Computed values

r²SCAN+rVV10 gives KCu$_2$Cl$_4$F (space group P2$_1$/c) a volume of 21 Å³/atom.

r2SCAN predicts that GeRu$_2$O$_6$ (space group P2$_1$/c) has a formation energy of -1.4 eV/atom.

r²SCAN+rVV10 gives Nb$_3$As$_4$ (space group Cm) a formation energy of -0.7 eV/atom.

r2SCAN predicts that NaSr7Ti4V4N16 (space group Cm) has a formation energy of -1.4 eV/atom.

r²SCAN+rVV10 predicts that BiMoO$_3$ (space group Fd-3m) has a calculated band gap of 0.0 eV.

r²SCAN+U gives Er$_6$Mn$_5$O$_{18}$ (space group P2$_1$/c) a bulk modulus of 174 GPa.

r²SCAN+rVV10 predicts that Sr$_4$Bi$_6$O$_{19}$ (space group I23) has a volume of 15 Å³/atom.

r2SCAN predicts that a LiMgH$_3$(11-23) slab (space group R3c) has a surface energy of 0.6 J/m2.

HSE06 predicts that CuPO$_4$ (space group P2$_1$/c) (no spin) has a calculated least direct gap of 2.20 eV and a density of 3.76 g/cm³.

r2SCAN predicts that CdTe (cadmium(II) telluride) (space group Pbca) has a density of 5.54 g/cm³, an energy above competing phases of 26 meV/atom and a cohesive energy of 2.21 eV/atom. In the lab, CdTe (F-43m) shows a density of 5.86 g/cm³ (300 K) and a cohesive energy of 99 kcal/mol.

r2SCAN gives MoSi$_3$ (space group Pmma) a volume of 15 Å³/atom.

r²SCAN+rVV10 gives SrC$_3$ (space group R-3m) a density of 2.92 g/cm³, an energy above competing phases of 69 meV/atom, a cohesive energy of 6.34 eV/atom and a states at Fermi level of 0.32 per eV per atom.

r²SCAN+rVV10 gives Ga$_2$GeTe$_4$ (space group P2$_1$) a density of 5.65 g/cm³, an energy above competing phases of 22 meV/atom and a cohesive energy of 3.15 eV/atom.

r²SCAN+rVV10 predicts that TiCoNi2Sb4 (space group P-3m1) has a formation energy of -0.3 eV/atom.

r2SCAN gives YTiN$_2$ (space group P3) a formation energy of -1.9 eV/atom.

r2SCAN gives Fe$_3$IrCd (space group Pmma) a density of 11.07 g/cm³, an energy above competing phases of 89 meV/atom, a cohesive energy of 4.48 eV/atom and a states at Fermi level of 0.58 per eV per atom.